First-principles data

Task: estimate the r2SCAN+rVV10 result for the AlB2-type BaGa₂ (101̄1) surface (P6/mmm).
Answer: work function φ 2.98 eV